{"compound": "Re2FeB", "space_group": "P63/mmc", "method": "DFT-r2SCAN", "shear modulus μ [GPa]": 94, "Young's modulus [GPa]": 250}
{"compound": "U₄Co₄GaAl", "space_group": "P4/m, tetragonal", "method": "DFT-r2SCAN", "maximum local moment m_max [μB]": 1.61}
{"compound": "Ni₉Te₂S₄", "space_group": "P321, trigonal", "method": "DFT-r2SCAN", "crystallographic density Dx [g/cm3]": 6.91, "energy relative to the most stable decomposition products [meV atom⁻¹]": 28, "cohesive energy [eV/atom]": 4.20, "D(EF) [per eV per atom]": 0.45}
{"compound": "Te₂O₄I(102) surface", "space_group": "P1̄, triclinic", "method": "r2SCAN+rVV10", "surface energy [J/m²]": 0.23}
{"compound": "Mo₄RhB₄", "space_group": "C2/m, monoclinic", "method": "PET-MAD, harmonic, on a structure that the potential relaxed and DFT didn't", "wavenumber of the lowest-lying q = 0 optical phonon computed with an ML potential (negative for an unstable mode) [cm⁻¹]": 93, "highest Γ-point phonon frequency without LO-TO splitting (machine-learning potential) [cm⁻¹]": 673, "lowest phonon frequency at cell-doubling wavevectors from a machine-learning potential (negative if imaginary) [cm⁻¹]": 49, "largest imaginary phonon frequency from a machine-learning potential (given as negative, 0 if none) [cm⁻¹]": 0, "highest phonon wavenumber calculated with a machine-learning force field [cm⁻¹]": 677, "average phonon frequency from a machine-learning interatomic potential [cm⁻¹]": 342}
{"compound": "HfOsIrGa", "space_group": "F4̄3m, cubic", "method": "r2SCAN+rVV10", "shear modulus μ [GPa]": 123, "Young's modulus [GPa]": 318}
{"compound": "Ti5Co2NiC5", "space_group": "P4/mmm", "method": "DFT-r2SCAN", "maximum local moment m_max [μB]": 1.81, "saturation magnetisation μ_0M_s [T]": 0.00, "unsigned degree of spin polarisation at EF [%]": 0.00, "E(lowest non-FM order) − E(FM) [meV per magnetic atom]": -4.3}
{"compound": "CaAgAs", "space_group": "Pnma, orthorhombic", "method": "r2SCAN+rVV10", "shear modulus μ [GPa]": 41, "Young's modulus [GPa]": 102}